{"formula": "Li2PbGeCl6", "sg": "R3", "case": "neutral Ge-on-Cl antisite (site 2 of 2), 40 atoms per supercell, pure elements as reference", "xc": "DFT-HSE06", "E_form [eV]": 4.32}
{"formula": "2H-SnS2", "case": "substitutional Bi impurity at the Sn site, 1-in-9 replacement", "xc": "DFT (LDA)", "remark": "doubtful: it includes the strain energy of another functional's geometry", "ΔE_sub [eV]": 1.34}
{"formula": "NaBaHgBi", "sg": "F-43m", "case": "(110) face, slab thickness = 14.1 Å", "xc": "mBEEF", "conduction band minimum below the vacuum level [eV]": 3.02}
{"formula": "Ti3Ir2NiIn2Al", "sg": "Amm2", "xc": "DFT-HSE06", "remark": "doubtful: it includes the strain energy of another functional's geometry", "ΔHf [eV/atom]": -0.73}